| Crystal | Space group | Case | Method | Remark | Result | experiment |
|---|---|---|---|---|---|---|
| CuRuF6 | P-1 | at 300 K | r2SCAN meta-GGA | - | median speed (heat carriers along the worst direction) 1.4 km/s; median lifetime (heat carriers along the worst direction) 6.1 ps | - |
| La6WO12 | R-3 | temperature: 300 K | r2SCAN meta-GGA | - | lattice thermal conductivity within one 100 nm grain (a) 2.4 W/(m K); lattice thermal conductivity within one 100 nm grain (b) 2.4 W/(m K); lattice thermal conductivity within one 100 nm grain (c) 2.7 W/(m K) | - |
| MgGa2Te4 | I-4 | - | HSE06 + SOC | - | undoped conductivity over relaxation time (a, 900 K) 4.7e-05 ×10¹⁸ per Ω m s; undoped conductivity over relaxation time (c, 900 K) 4.6e-05 ×10¹⁸ per Ω m s | - |
| Cs3Tb2Br9 | R-3c | at 300 K | r2SCAN+rVV10 | - | lattice thermal conductivity 0.29 W/(m K); isotopically pure lattice thermal conductivity 0.29 W/(m K); lattice thermal conductivity in 100 nm grains 0.27 W/(m K); lattice thermal diffusivity 0.26 mm²/s; isochoric heat capacity 1.12 MJ/(m³ K); heat capacity weighted anharmonic linewidth percent of frequency 6.4 | - |
| SrGaGeH | P3m1 | temperature: 300 K | r2SCAN meta-GGA | - | lattice thermal conductivity 8.6 W/(m K); isotopically pure lattice thermal conductivity 8.9 W/(m K); lattice thermal conductivity in 100 nm grains 6.2 W/(m K); lattice thermal diffusivity 5.2 mm²/s; isochoric heat capacity 1.67 MJ/(m³ K); heat capacity weighted anharmonic linewidth percent of frequency 0.88 | - |
| LaYIn2Se4 | P2/m | - | r2SCAN and r2SCAN+rVV10 | - | electronic permittivity 8.32; ionic permittivity 22.7; refractive index 2.88; birefringence 0.173; reflectance below the gap 0.235; electronic polarisability 40.1 Å³ per formula unit | - |
| Bi2ZnF12 | P-1 | - | r2SCAN+rVV10 and r2SCAN | - | electron Frohlich coupling 3.89; electron polaron binding 150 meV; electron polaron mass 1.9 m_e; mean longitudinal polar phonon 37 meV | - |
| Al2TeS2 | I41md | at 600 K | r2SCAN+rVV10 | - | cubic forces at classical thermal displacements percent of harmonic 24; four phonon percent of heat carrying phonons scattering 15; tunnelling percent of conductivity 6 | - |
| SrHfGeO5 | C2/c | - | r2SCAN meta-GGA | - | formation energy -3.02 eV/atom | - |
| ZrS2 (zirconium disulfide) | Fd-3m | temperature: 600 K | r2SCAN meta-GGA | - | lattice thermal conductivity 2.4 W/(m K); isotopically pure lattice thermal conductivity 2.4 W/(m K); lattice thermal conductivity in 100 nm grains 1.7 W/(m K); lattice thermal diffusivity 1.4 mm²/s; isochoric heat capacity 1.69 MJ/(m³ K); heat capacity weighted anharmonic linewidth percent of frequency 7.1 | - |
| Ag3PO4 | P-43n | electrons | r2SCAN + SOC | The undoped crystal's own electrons and holes change the coefficient by 10 μV/K or more up to 10¹⁸ per cm³ at 600 K and up to 10¹⁹ at 900 K, and the second set's often at heavier doping and lower temperature too. Those values hang on the gap, and on giving electrons and holes the same relaxation time. r2SCAN usually makes a gap too narrow. HSE06 gives these bands a gap of 1.76 eV | Seebeck coefficient at 900 K (doping 1e+18 per cm³) -249 μV/K; Seebeck coefficient at 900 K (doping 1e+19 per cm³) -284 μV/K; Seebeck coefficient at 900 K (doping 1e+20 per cm³) -146 μV/K | - |
| colquiriite-type LiSAF | - | holes | r2SCAN + SOC | The holes are so heavy that they may hop rather than move in bands, which the calculation assumes | Seebeck coefficient at 600 K (doping 1e+18 per cm³) 940 μV/K; Seebeck coefficient at 600 K (doping 1e+19 per cm³) 742 μV/K; Seebeck coefficient at 600 K (doping 1e+20 per cm³) 544 μV/K; Seebeck coefficient at 600 K (doping 1e+21 per cm³) 346 μV/K | - |
| C3H4LiN7O | P-1 | holes | HSE06 + SOC | - | Seebeck coefficient at 300 K (doping 1e+18 per cm³) 734 μV/K; Seebeck coefficient at 300 K (doping 1e+19 per cm³) 535 μV/K; Seebeck coefficient at 300 K (doping 1e+20 per cm³) 336 μV/K; Seebeck coefficient at 300 K (doping 1e+21 per cm³) 128 μV/K | - |
| LaMg2NbN4 | Pmn2_1 | - | r2SCAN meta-GGA | - | highest polar longitudinal frequency 823 cm-1 | - |
| BaCo(CO3)F2 | P63 | - | r2SCAN+U | without LO-TO splitting | highest zone-center phonon frequency 1462 cm-1 | - |
| ZnSnAsP | Cc | holes | HSE06 + SOC | - | Seebeck coefficient at 600 K (doping 1e+18 per cm³) 552 μV/K; Seebeck coefficient at 600 K (doping 1e+19 per cm³) 358 μV/K; Seebeck coefficient at 600 K (doping 1e+20 per cm³) 191 μV/K; Seebeck coefficient at 600 K (doping 1e+21 per cm³) 77 μV/K | - |
| LiNbO2 (lithium niobite) | R3m | - | r2SCAN meta-GGA | - | energy above hull 26 meV/atom; cohesive energy 6.00 eV/atom; density 5.69 g/cm³ | - |
| ErHCl | R-3m | holes | r2SCAN + SOC | The undoped crystal's own electrons and holes change the coefficient by 10 μV/K or more up to 10²⁰ per cm³ at 300 K, up to 10²⁰ at 600 K and up to 10²¹ at 900 K, and the second set's often at heavier doping and lower temperature too. Those values, of which some even have their sign reversed, hang on the overlap, and on giving electrons and holes the same relaxation time. r2SCAN can close a real gap. In the DFT code and without spin-orbit coupling, HSE06 gives these bands no gap | Seebeck coefficient at 300 K (doping 1e+18 per cm³) -23 μV/K; Seebeck coefficient at 300 K (doping 1e+19 per cm³) -23 μV/K; Seebeck coefficient at 300 K (doping 1e+20 per cm³) -22 μV/K; Seebeck coefficient at 300 K (doping 1e+21 per cm³) 7 μV/K | - |
| In2GeTe | I-42d | conduction electrons | r2SCAN + SOC | The undoped crystal's own electrons and holes change the coefficient by 10 μV/K or more up to 10¹⁸ per cm³ at 600 K and up to 10¹⁸ at 900 K, and the second set's often at heavier doping and lower temperature too. Those values hang on the gap, and on giving electrons and holes the same relaxation time. r2SCAN usually makes a gap too narrow. HSE06 gives these bands a gap of 0.36 eV | Seebeck coefficient at 600 K (doping 1e+18 per cm³) -118 μV/K; Seebeck coefficient at 600 K (doping 1e+19 per cm³) -67 μV/K | - |
| LaNb7O19 | P321 | - | r2SCAN meta-GGA | - | highest polar longitudinal frequency 975 cm-1 | - |
| K2Cu2GeS4 | P2/c | - | r2SCAN meta-GGA | - | rms displacement at 298 K (K, a) 0.160 Å; rms displacement at 298 K (K, b) 0.142 Å; rms displacement at 298 K (K, c) 0.160 Å; rms displacement at 298 K (Cu, a) 0.176 Å; rms displacement at 298 K (Cu, b) 0.147 Å; rms displacement at 298 K (Cu, c) 0.137 Å | - |
| brannerite-type cadmium metavanadate | C2/m | temperature: 300 K | r2SCAN meta-GGA | - | lattice thermal conductivity within one 100 nm grain (a) 2.3 W/(m K); lattice thermal conductivity within one 100 nm grain (b) 6.1 W/(m K); lattice thermal conductivity within one 100 nm grain (c) 2.7 W/(m K) | - |
| sulvanite-type Cu3VTe4 | P-43m | - | r2SCAN and r2SCAN+rVV10 | - | largest Pockels coefficient 0.59 pm/V; largest n3r 20.6 pm/V; largest n3r over the permittivity along the field 1.80 pm/V; refractive index 3.266 | - |
| YGaIrO6 | P-31c | - | r2SCAN and HSE06 | - | strongest infrared line 479 cm-1; strongest infrared line's intensity 3284 km/mol; total infrared intensity 10387 km/mol; highest polar longitudinal frequency 734 cm-1 | - |
| ZnAl2S4 | Fd-3m | at 300 K | r2SCAN meta-GGA | - | frequency below which heat is carried (50%) 61 cm-1; frequency below which heat is carried (90%) 177 cm-1 | - |
| trigonal lithium potassium sulfate | - | - | HSE06 hybrid DFT | - | electronic permittivity 2.15; refractive index 1.47; birefringence 0.001; reflectance below the gap 0.036; electronic polarisability 6.51 Å³ per formula unit | KLiSO4 (II, P63): size of the birefringence = 0.0006 (at 546.1 nm); KLiSO4 (hexagonal, P63): refractive index = 1.4765 (at 486.1 nm, in the basal plane) |
| ZnCoPdO4 | Imma | - | r2SCAN+U | without LO-TO splitting | highest zone-center phonon frequency 624 cm-1 | - |
| BiScTe3 | R3m | at 300 K | r2SCAN+rVV10 | - | lattice thermal conductivity (a) 3.0 W/(m K); lattice thermal conductivity (b) 3.0 W/(m K); lattice thermal conductivity (c) 0.97 W/(m K) | - |
| Rb6Si2O7 | P2_1/c | - | r2SCAN meta-GGA | - | mean phonon frequency (Rb) 90 cm-1; mean phonon frequency (Si) 568 cm-1; mean phonon frequency (O) 415 cm-1 | - |
| tetradymite (Bi2Te2S) | R-3m | Te 3d core level, reference: NiTe2, in space group 164 | r2SCAN meta-GGA | - | binding energy from the valence band top 572.08 eV; binding energy shift -0.54 eV; initial state part of the shift -0.99 eV; screening part of the shift 0.45 eV | - |
| Ba2Si | Pnma | - | r2SCAN meta-GGA | - | mean on site force constant (Ba) 45 N/m; mean on site force constant (Si) 50 N/m | - |
| Ba3LaInSe6 | R-3c | temperature: 600 K | r2SCAN+rVV10 | - | median free path (heat carriers) 9.2 nm; median speed (heat carriers) 1.9 km/s; median lifetime (heat carriers) 4.4 ps | - |